Computed values

compound	space group	theory	result
VAu₅Ag₂	I4/mmm, tetragonal	DFT (r2SCAN)	magnetic moment 0.34 Bohr magnetons per atom
Zr₄P₃O	Cmmm, orthorhombic	hybrid DFT (HSE06)	calculated band gap 0.00 eV